Computed values

FeIr$_{4}$ZnGa$_{2}$ (space group P4/mmm, #123) by r²SCAN -> density of states within about 0.4 eV of the Fermi level 0.202 states/eV per atom, spin polarisation near the Fermi level 13.27 %, largest spin moment on one atom 3.441 μB
ScNi6Ge4 (space group P-6m2), Bi substituting for Ge (9-fold site), 1 in 12 by HISS (remark: doubtful: the average over energy may be far from the value at the Fermi level itself, and can even change the other way) -> density of states within about 0.4 eV of the Fermi level 0.372 states/eV per atom
MgAg$_{3}$ZnGa (space group P2$_{1}$/m, #11), neutral Zn antisite on the Ga site, 36-atom cell by PBEsol -> density of states within about 0.4 eV of the Fermi level 0.268 states/eV per atom
Ti$_{2}$TaNbAl$_{10}$Hg$_{2}$ (space group P4mm, #99), middle pair by PBEsol -> density of states within about 0.4 eV of the Fermi level 0.540 states/eV per atom, interaction energy of the pair (negative for attraction) -0.535 eV
CrRu$_{6}$Pd$_{2}$ (space group Immm, #71) by r²SCAN -> density of states within about 0.4 eV of the Fermi level 0.992 states/eV per atom
Cu$_{11}$In$_{9}$ (space group P2/m, #10) by r2SCAN+SOC -> density of states within about 0.4 eV of the Fermi level 0.243 states/eV per atom
Zr$_{5}$C$_{4}$O (space group C2/m, #12) by HSE12s -> density of states within about 0.4 eV of the Fermi level 0.247 states/eV per atom
Sc$_{8}$P$_{3}$S$_{4}$ (space group C2/m, #12), neutral Sc vacancy (next to 1 P and 4 S), 30-atom cell by PBEsol -> density of states within about 0.4 eV of the Fermi level 0.401 states/eV per atom
BaSrLa2Al4O12 (space group I4/mmm) by PBEsol -> density of states within about 0.4 eV of the Fermi level 0.601 states/eV per atom, energy of mixing from BaLaAl2O6 and SrLaAl2O6 in the P4/mmm structure 2.566 meV/atom
FePtPdNi5 (space group P4/mmm) by BEEF-vdW -> density of states within about 0.4 eV of the Fermi level 1.129 states/eV per atom, spin polarisation near the Fermi level -50.80 %, largest spin moment on one atom 2.881 μB
Ti5NbCN5 (space group P3m1), neutral N-on-C antisite, 48-atom cell by HSE06 -> density of states within about 0.4 eV of the Fermi level 0.301 states/eV per atom
PdNiCuSn (space group Pmmm, #47), Ag replacing Pd, 25% Ag by TASK -> density of states within about 0.4 eV of the Fermi level 0.413 states/eV per atom
NpPt$_{3}$ (space group P6$_{3}$/mmc, #194) by PBEsol -> density of states within about 0.4 eV of the Fermi level 1.946 states/eV per atom, spin polarisation near the Fermi level 92.31 %, largest spin moment on one atom 2.958 μB
Ca$_{2}$Rh$_{3}$Ni (space group R$\bar{3}$m, #166), neutral C interstitial, 24-atom cell by r²SCAN -> density of states within about 0.4 eV of the Fermi level 0.632 states/eV per atom
MgLa$_{2}$FeO$_{6}$ (space group R$\bar{3}$, #148) by BEEF-vdW -> density of states within about 0.4 eV of the Fermi level 0.331 states/eV per atom, spin polarisation near the Fermi level -99.85 %, largest spin moment on one atom 1.685 μB
La$_{3}$Zn$_{2}$Ga (space group Cmmm, #65), neutral La vacancy (next to 4 Ga and 4 Zn), 24-atom cell by r2SCAN+SOC -> density of states within about 0.4 eV of the Fermi level 0.950 states/eV per atom
ZrTi$_{2}$MoN$_{2}$ (space group P2/m, #10), neutral H interstitial, 24-atom cell by r2SCAN+SOC -> density of states within about 0.4 eV of the Fermi level 0.431 states/eV per atom
HfZr3MoC5 (space group R3m) by PBEsol -> density of states within about 0.4 eV of the Fermi level 0.248 states/eV per atom
ZrCl, neutral Cl vacancy in a sheet, 36-atom cell by HSE06 -> density of states within about 0.4 eV of the Fermi level 0.401 states/eV per atom
Fe$_{15}$Pd (space group Pm$\bar{3}$m, #221), neutral Fe vacancy (site 2 of 4), 32-atom cell by r²SCAN -> density of states within about 0.4 eV of the Fermi level 0.630 states/eV per atom, spin polarisation near the Fermi level -60.61 %, net spin moment of the cell 79.7 μB, largest spin moment on one atom 3.010 μB
Cu$_{4}$SnSb (space group F$\bar{4}$3m, #216), As replacing Sn, 1 in 4 by WC -> density of states within about 0.4 eV of the Fermi level 0.340 states/eV per atom
Sc2TeSe (space group P-6m2), neutral Te vacancy, 36-atom cell by PBEsol -> density of states within about 0.4 eV of the Fermi level 0.782 states/eV per atom
CrCuAl (space group P4/nmm, #129), neutral Cu vacancy, 24-atom cell by HSE06 -> density of states within about 0.4 eV of the Fermi level 0.243 states/eV per atom
Sn3Ge6Si (space group Cm), Pb substituting for Sn (site 1 of 3), 1 in 9 by HSE06 -> density of states within about 0.4 eV of the Fermi level 0.018 states/eV per atom
Mg$_{3}$RuPd$_{2}$Sn$_{3}$ (space group P$\bar{6}$2m, #189), Ga replacing Sn, 1 in 9 by r²SCAN -> density of states within about 0.4 eV of the Fermi level 0.389 states/eV per atom
SrY3Co (space group R-3m), Zn substituting for Co, 1 in 7 by HSE06 -> density of states within about 0.4 eV of the Fermi level 1.018 states/eV per atom
PtNiPb$_{2}$O$_{6}$ (space group R3, #146) by r²SCAN (remark: not the ground state) -> density of states within about 0.4 eV of the Fermi level 0.235 states/eV per atom, spin polarisation near the Fermi level -12.72 %, largest spin moment on one atom 1.633 μB
AuAg$_{2}$ (space group I4/mmm, #139), neutral Au vacancy, 27-atom cell by LDA -> density of states within about 0.4 eV of the Fermi level 0.258 states/eV per atom
Ca3Au4Sn (space group R-3m), Pt substituting for Au (14-fold site), 1 in 16 by r²SCAN -> density of states within about 0.4 eV of the Fermi level 0.376 states/eV per atom
Co$_{4}$Ni$_{3}$Ag (space group P$\bar{4}$m2, #115) by r²SCAN -> density of states within about 0.4 eV of the Fermi level 0.933 states/eV per atom, spin polarisation near the Fermi level -70.27 %, largest spin moment on one atom 1.988 μB
CuPdAu$_{7}$ (space group P312, #149) by revTPSS -> density of states within about 0.4 eV of the Fermi level 0.321 states/eV per atom
CaCu5-type LaNi$_{5}$, Zn replacing Ni (6-fold site), 10% Zn by LDA -> density of states within about 0.4 eV of the Fermi level 1.039 states/eV per atom, net spin moment of the cell 0.002 μB, largest spin moment on one atom 0.001 μB, spin polarisation near the Fermi level -6.59 %